{"formula": "monoclinic HfO2", "sg": "P21/c", "case": "Ta_{Hf}-C_{O} associate, charge 0, spin 1/2, on the O site with 4 Hf at a mean 2.20 Å, about C1 symmetry, nucleus: O with 3 Hf at 2.13 to 2.29 Å and 1 Ta at 2.26 Å, 2.62 Å from the atom with the most spin", "xc": "PBEsol on HSE06 geometries", "remark": "this charge is never the stable one", "isotropic ¹⁷O hyperfine coupling a [MHz]": -14.0, "axial ¹⁷O hyperfine coupling b (A∥ = a + 2b) [MHz]": -5.29, "quadrupole coupling eQVzz/h of ¹⁷O [MHz]": -1.48, "net spin on the atom (in its Voronoi cell) [electrons]": 0.035}
{"formula": "α-Al2O3", "case": "F_{O}-C_{Al} associate, charge +1, spin 1/2, about C1 symmetry, nucleus: O with 1 C at 1.39 Å and 3 Al at 1.97 to 2.16 Å, 1.39 Å from the atom with the most spin", "xc": "DD-PBE0 on HSE06 geometries", "isotropic ¹⁷O hyperfine coupling a [MHz]": -16.0, "axial ¹⁷O hyperfine coupling b (A∥ = a + 2b) [MHz]": -14.0, "quadrupole coupling eQVzz/h of ¹⁷O [MHz]": -9.22, "net spin on the atom (in its Voronoi cell) [electrons]": 0.067}